{"formula": "palladium monosilicide", "sg": "Pnma", "case": "with the lattice vectors of NiSi", "measured": "unstrained PdSi (B31, Pnma): band gap = 0 eV (a metal, no gap)", "xc": "PBE", "calculated band gap Eg [eV]": 0.00}
{"formula": "Hg6Si2O7", "sg": "C2/m", "case": "uniaxially strained by +1.6% along [100]", "xc": "PBE+D3(BJ)", "conduction-band effective mass [mₑ]": 0.65}